First-principles data

compound  symmetry  case  theory  remark  result
hydroxylated ($\bar{1}$11) face of monoclinic-phase HfO$_2$ bearing 2.3 terminal and 2.3 bridging OH groups per square nanometer  -  N atom (bonded to 2 C and W, and to Hf of the surface; one of 2 alike) of intact adsorbed W(NtBu)2(NMe2)2, surface concentration Γ = 0.57 nm⁻²  r²SCAN ΔSCF on r²SCAN+rVV10 geometries  not checked against measurements; at best metastable, as a reacted form is lower  core-level N 1s binding-energy shift (relative to N bonded to 2 C and W in gaseous W(NtBu)2(NMe2)2) -0.31 eV; initial-state part of the N 1s shift (relative to N bonded to 2 C and W in gaseous W(NtBu)2(NMe2)2) 0.63 eV; final-state (screening) part of the N 1s shift (relative to N bonded to 2 C and W in gaseous W(NtBu)2(NMe2)2) -0.94 eV
amorphous phase of In-Ga-Zn-O with 2:3:1 cation stoichiometry  -  Ga atom (neighbours O at 1.89, 1.91, 1.94, 1.94 and 2.19 Å; nearest metal Ga at 3.05 Å), no defects, quench #5  r²SCAN ΔSCF  not checked against measurements; a learned potential made the glass  core-level Ga 2p binding-energy shift (relative to its element's mean in the defect-free film) 0.28 eV
a-InGaO (In:Ga = 1:5)  -  O atom (neighbours Ga at 1.88 Å (which has 4 O), Ga at 1.91 Å (4 O), In at 2.14 Å (5 O)), quenched, defect-free, sample ID 8, 1 eV broadening applied, energy calibrant: measured ZnO peak  LAK with a full core hole on r²SCAN geometries  not checked against measurements; a learned potential made the glass  peak cross-section of the O K-edge absorption (1st of 2 peaks) 1.30 Mb; peak cross-section of the O K-edge absorption (2nd of 2 peaks) 0.83 Mb
1L AlGaSe$_3$ (α-In$_2$Se$_3$ prototype, bottom→top Se-Al-Se-Ga-Se)  -  the polar form is the one with its fourfold metal below, in a form with sixfold metals and the middle anion off-centre, on its own relaxed lattice  LDA  not checked against measurements  energy relative to the polar form -139.50 meV per 5-atom cell
Te(NiPr$_2$)⁺ formation from gas-phase TeCl(NiPr$_2$) (e⁻ + TeCl(NiPr$_2$) → Te(NiPr$_2$)⁺ + Cl + 2e⁻)  -  -  r²SCAN-D4//ωB97X-D3(BJ)  not checked against measurements; a ground state's spin is unsure  thermochemical threshold energy at 0 K 9.77 eV
Si$_2$H$_6$_ad + Br_ad → SiH$_3$SiH$_2$_ad + HBr_ad on HfSi(210) (Si-terminated, b < c < a)  -  -  rev-vdW-DF2  -  Si-H distance in the transition state (breaking bond) 2.19 Å; H-Br distance in the transition state (forming bond) 1.62 Å; magnitude of the transition state's imaginary frequency (rigid slab) 595 cm-1; net Bader charge on the adsorbate in the transition state -1.09 e; zero-point correction to the forward barrier -0.14 eV
isolated slab with 6 metal-atom layers built from bulk ferroelectric Pca21 ZrO$_2$ in the (001) orientation  -  polar axis along c, 1×2 cell, OH⁻ added to the positive face and H⁺ to the negative face, 3 of each per 53 Å² cell  r²SCAN+rVV10  not checked against measurements; includes the effect of the field from its faces' net charge; rough, as the bare film leaves this phase  energy change from the bare film (per pair of charges put on the faces, taking up H2O, negative if favorable) -1.711 eV
O3 adsorbed on bare monoclinic WO3(001)  -  coverage 0.92 per nm², intact  ωB97M-V//r²SCAN+rVV10  -  adsorption energy (negative if bound) -0.56 eV
(101)-oriented alpha-cristobalite SiO$_2$ with 4.9 Q3 Si-OH surface sites per nm²  -  band of the bend of OH bonded to Si (mixed with the Si-O stretch of OH bonded to Si; motion of the slab's own bonds; the 3rd highest in wavenumber of 3 such; 2 modes per cell) at the reacting site before the step Hf-O-H* + TiCl4 → Hf-O-TiCl3* + HCl (earlier: HfCl4 binds at O-H and loses Cl as HCl, then H2O replaces the grafted group's Cl with OH, releasing HCl (three times)), slab model with a cell area of 1.6 nm²  r²SCAN+rVV10  such values missed their lab check in r2SCAN+rVV10  harmonic wavenumber of the band's lowest mode 888 cm-1; harmonic wavenumber of the band's highest mode 894 cm-1
elementary step *SiCl$_4$ → *SiCl$_3$ + *Cl on Si-terminated C54-TiSi$_2$(111) in the presence of 3.7 preadsorbed CH$_3$CH(CH$_3$)O per nm²  -  periodic surface cell of 1.36 square nanometres  harmonic transition-state theory on RPBE//rev-vdW-DF2  the surface itself rearranges; the barrier may be too low, as DFT didn't follow the whole path; may be too fast, as any rise to the separated fragments isn't counted  log10 of the reaction probability per collision from the gas (300 °C, if the layer doesn't block it) -14.1
3C-silicon carbide  -  Be$_{\mathrm{Si}}$ center, 3C polytype, charge -1, spin 1/2, about C3v symmetry, nucleus: Si with 4 C at 1.88 to 1.89 Å, 4.64 Å from the atom with the most spin, mean of 3 alike  HSE06  the isotropic part lacks core polarization  principal ²⁹Si hyperfine value (smallest in size) -1.02 MHz; principal ²⁹Si hyperfine value (middle in size) -1.23 MHz; principal ²⁹Si hyperfine value (largest in size) -4.26 MHz
cubic Cu (copper)  Fm$\bar{3}$m, #225  cleavage along a (111) plane doped with Mn at Cu sites, 1 Mn per primitive in-plane unit cell (planar density 18.09 × 10¹⁴ cm⁻²), electrically neutral cell, fracture plane between layers 2.06 Å apart, Mn inside the crystal before fracture  r²SCAN  -  Bader charge of Mn 0.25 e; shortest Mn-Mn distance 2.527 Å; magnetic moment of Mn 3.29 μB; expansion normal to the sheet 0.23 Å